First-principles data

According to SevenNet-l3i5 (machine-learned potential), Au2AgSn (P-6m2) (-0.8% biaxial strain in the (0001) plane) has a volume of 22.5 Å³ per atom.